DFT results

Q: What does SOGGA give for AsAuBi (space group P2_13)?
A: The volume is 23.1 Å³ per atom.

Task: estimate the HSE06 result for Ag3AsSe4 (space group P-43m).
Answer: formation energy -0.12 eV per atom

Q: What does r²SCAN give for Al2As3B5N4 (space group Imm2) (on the lattice of Al2B5N4P3)?
A: The mean distance to the nearest neighbour is 1.731 Å and the mean distance from the As site to its first shell of neighbours is 1.960 Å.

Task: estimate the r²SCAN result for Sn2YZn (space group P4/nmm) (+3.6% uniaxial strain along [100], other dimensions held).
Answer: density of states within about 0.2 eV of the Fermi level 0.384 states/eV per atom, energy relative to the unstrained cell 10.55 meV/atom and uniaxial stress, positive in tension 4.050 GPa

Q: What does evGW0@r2SCAN give for gamma-InSe (space group R3m) (+2.4% biaxial strain in the (10-10) plane)?
A: The calculated band gap is 1.47 eV.
Experimentally, unstrained InSe (γ, R3m) has a band gap of 1.25 eV (single crystal, 298 K, PL peak energy, exfoliated multilayer flake about 20 nm thick, photoluminescence).

Q: What does PBEsol give for FeMn2O6Ti (space group R3) (remark: doubtful: differences from other cells or methods may come from unequal k-meshes, smearings or other settings)?
A: The bulk modulus is 176 GPa.

Q: What does HSE06 give for Bi2RuFeO6 (space group P4/mmm) (at 10 GPa)?
A: The net magnetic moment is 0.62 μB per atom.

Q: What does SevenNet-0 (machine-learned potential) give for As3Ga5InP3 (space group Pmm2)?
A: The formation energy is -0.35 eV per atom.

Task: estimate the HSE06 result for Rb4SeTe3 (space group Pm) (+1.5% biaxial strain in the (001) plane).
Answer: volume 40.5 Å³ per atom

Task: estimate the TM result for AgAuBaGe2 (space group I-4m2).
Answer: density of states within about 0.2 eV of the Fermi level 0.345 states/eV per atom

Task: estimate the vdW-DF-cx result for Ga2OTi6 (space group Fm-3m) (remark: doubtful: it includes the strain energy of another functional's geometry).
Answer: formation energy -0.98 eV per atom

Task: estimate the r²SCAN result for Br4Cl2PdTl2 (space group I4/mmm).
Answer: formation energy -0.83 eV per atom

Q: What does HSE06 give for cubic O2Ti (space group Fm-3m)?
A: The calculated band gap is 2.61 eV.
Measurements on O2Ti (anatase, I41/amd) find a band gap of 3.25 eV.

Task: estimate the r²SCAN result for LiS3Ta (space group Pnma) (+1% biaxial strain in the (010) plane).
Answer: lattice constant a 6.136 Å, lattice constant b 10.79 Å, lattice constant c 5.794 Å, density 4.919 g/cm³, mean distance to the nearest neighbour 2.345 Å and shortest distance from Li to its first shell of neighbours 2.435 Å

Q: What does PET-MAD-S 1.6 (machine-learned potential) give for Bi3Ga4InP2 (space group Imm2)?
A: The lowest optical phonon at the zone centre (negative if imaginary) is 28.32 cm⁻¹.

Task: estimate the PET-OMat-S (machine-learned potential) result for Ag2Al2NiRhTi2 (space group Fmm2).
Answer: shear modulus (Hill average) 29.33 GPa, Young's modulus (Hill average) 81.60 GPa, highest zone-centre vibration of the computed cell 309.8 cm⁻¹, energy relative to the P-4m2 order 53.26 meV/atom, Poisson's ratio (Hill average) 0.391 and longitudinal speed of sound in a polycrystal 4.797 km/s